crystal	case	functional	remark	result
W (110), bare	reaction Y(MeCp)3 → C18H20Y* + H* (by C-H scission; Y(MeCp)3 = tris(methylcyclopentadienyl)yttrium), slab cell with a surface area of 1.13 nm²	rev-vdW-DF2//r2SCAN+rVV10	r2SCAN+rVV10 missed its lab check on barriers; crowded by its periodic images	TS energy relative to separated reactants -3.21 eV
Ru (0001), bare	reaction HfCp2Me2 → C12H15Hf* + H* (by C-H scission; HfCp2Me2 = bis(cyclopentadienyl)dimethylhafnium) at a full inhibitor layer of 3-hexyne (bound by hexyne → C6H9* + ½ H2; 3.2 per nm²), slab cell with a surface area of 1.57 nm²	optB88-vdW//r2SCAN+rVV10	not checked against measurements; the inhibitors move aside, over an unknown barrier	TS energy relative to separated reactants 2.14 eV; activation energy from the adsorbed state 2.96 eV; ΔE<sub>TS</sub>, inhibited minus uninhibited surface, each at its best site 3.11 eV; energy change of reaction from isolated reactants to adsorbed products 1.27 eV
amorphous HfO<sub>2</sub> surface with 6.7 F atoms per nm²	reaction [C2H6N]* + MoO2Cl2 → Cl* + [C2H6N]MoO2Cl at a full inhibitor layer of (dimethylamino)trimethylsilane (bound by SiMe3(NMe2) + F* → C2H6N* + SiC3H9F; 2.5 per nm²), less one molecule per cell,, slab cell with a surface area of 1.19 nm²	HSE06-D3(BJ)//r2SCAN+rVV10	not checked against measurements; one patch of a glass that a learned potential made; the slab has a lower form	TS energy relative to separated reactants 0.71 eV; activation energy from the adsorbed state 2.20 eV
Cu (111), bare	reaction Ru(PhEt)(Et-chd) → Ru(PhEt)* + Et-chd* (Ru(PhEt)(Et-chd) = (1-ethyl-1,4-cyclohexadiene)(ethylbenzene)ruthenium) at a full inhibitor layer of aniline (bound by aniline → C6H6N* + ½ H2; 5.4 per nm²), slab cell with a surface area of 1.48 nm²	optB88-vdW//r2SCAN+rVV10	not checked against measurements; a surface atom is drawn up, over an unknown barrier; from a constrained structure, not a true saddle	TS energy relative to separated reactants 2.63 eV; activation energy from the adsorbed state 3.55 eV; ΔE<sub>TS</sub>, inhibited minus uninhibited surface, each at its best site 2.81 eV